According to r2SCAN meta-GGA, the (113) surface of Ca3Au3In in Cmcm has an E_vac − EF of 3.5 eV.
According to r2SCAN meta-GGA, C₃Ga₄NSc₈ in R3̄m (without spin polarization) has a mean atomic volume of 17 Å³/atom.
According to r²SCAN+rVV10, Ga₂S₂Te in I4₁md has a hole polaron level depth (ε_pol − E_VBM) of 0.29 eV and a STH binding energy of 0.07 eV.
According to r2SCAN meta-GGA, TmV3O9 in C2/c has a shear modulus of 19 GPa and a Young's modulus E of 47 GPa.
At the r²SCAN+rVV10 level, the (0 2 1) HgO₆Ta₂ surface in Pbcn (remark: perhaps lowered by a distortion) shows a specific surface energy of 1.0 J m-2.
According to band alignment in G0W0 (on r²SCAN's bands), the (0 1 0) Ca₃PbSe₄ surface in Pmmm (remark: from the mean of two faces 0.6 eV apart) has an ionization energy (G0W0) of 5.38 eV and a depth of the G0W0 conduction band minimum below the vacuum level at the most stable surface of 2.49 eV.
According to the study of a defect (r²SCAN, against HSE06's band edges), Kᵢ in cubic dimagnesium silicide has a defect formation energy E_f (EF at midgap, most favorable chemical potentials) of 2.18 eV and an energy to form the interstitial from its elemental reservoir at a mid-gap Fermi level of 2.18 eV.
According to r2SCAN meta-GGA, AsLaP₄ in P2₁/m has a shear modulus of 30 GPa and a Young's modulus E of 77 GPa.
At the r2SCAN meta-GGA level, silicon monotelluride in Cmc2₁ shows a shear modulus of 14 GPa and a Young's modulus E of 35 GPa.
According to r2SCAN meta-GGA, Sc₃Te in Cmcm (remark: the magnetic order is undecided) has a net magnetization of 0.2 μB/atom.
At the r²SCAN+D4 level, the (0001) surface of Ge8Te7Se in R3m (remark: may be polar) shows a specific surface energy of 0.3 J m-2.
According to HSE06 hybrid DFT, O₄TeZn in P2/c has a calculated minimum direct energy gap of 3.09 eV and a calculated band gap with SOC of 2.78 eV.
According to r2SCAN meta-GGA, MoTa₇ in Cmmm has a mean atomic volume of 18 Å³/atom.
At the r2SCAN meta-GGA level, the (114) surface of Mg2HgZnSe4 in I-42m shows a specific surface energy of 0.5 J m-2.
At the r2SCAN meta-GGA level, BeNb₂ in I4/mcm shows a formation enthalpy of -0.1 eV atom⁻¹.
At the r²SCAN+rVV10 level, BGeTa₄ in P4/mcc shows a compression modulus of 237 GPa.